Q: What does DFT-LDA give for HfZrO4 in P2_1/c?
A: The lattice constant a is 5.769 Å, the lattice constant b is 4.798 Å, the lattice constant c is 5.768 Å, the density is 7.513 g/cm³, the mean distance to the nearest neighbour is 2.065 Å and the β of the conventional cell is 112.5 °.